GGA-PBEsol run on TaWN2 in P-6m2, #187, (11-20) surface, 5.8 Å film (remark: doubtful: it includes the strain energy of another functional's geometry) finished: surface energy γ = 2.58 J/m^2
GGA-PBE run on ordered Ge0.5SiSn0.5C in P3m1, #156, (11-20) surface, 7.0 Å film (remark: doubtful: it includes the strain energy of another functional's geometry) finished: surface energy γ = 0.84 J/m^2
r²SCAN run on Cd4ZnTe5 in Imm2, (100) surface, 6.9 Å film (remark: doubtful: it includes the strain energy of another functional's geometry) finished: surface energy γ = 0.29 J/m^2
optB88-vdW run on HfO2 in P21212, (010) surface, 5.1 Å film finished: surface energy γ = 2.58 J/m^2